| Compound | Symmetry | Theory | Result |
|---|---|---|---|
| MgZrCoPt | F-43m | r2SCAN | plasma frequency 3.78 eV; RMS Fermi velocity 5.08 ×10⁵ m/s; figure of merit ρ0λ 18.3 ×10⁻¹⁶ Ω m² |
| Ba8Bi4OF2 | I4/mmm | r2SCAN+rVV10 | electron eff. mass (ab plane) 0.40 m0 |
| Ba3LaYS6 | R-3c | r2SCAN+rVV10 | elastic stiffness C11 82.5 GPa; elastic stiffness C12 32.6 GPa; elastic stiffness C13 27.7 GPa; elastic stiffness C33 117 GPa; elastic stiffness C44 31.2 GPa; elastic stiffness C14 3.8 GPa |
| FeTiIrO6 | P-31c | r2SCAN+U | slope of ln(magnetic moment) vs. ln(volume) 0.35; bulk modulus of elasticity 190 GPa |
| SrCaAuSb | F-43m | r2SCAN+rVV10 | shear elastic modulus 24.6 GPa; Young's modulus E 62.8 GPa; Poisson's ratio 0.28; volumetric mass density 6.63 g/cc; bulk modulus of elasticity 46.8 GPa; universal elastic anisotropy (AU) 0.71 |
| Ba3Cu2 | P4/mbm | r2SCAN | atomic volume 36.5 Å^3/atom |
| Rb2CoSe2 | Ibam | r2SCAN+rVV10 | magnetic moment per atom 0.00 μB/atom |
| NiPt2B | Pnma | r2SCAN | shortest Ni–B distance 1.99 Å; shortest Pt–B distance 2.18 Å |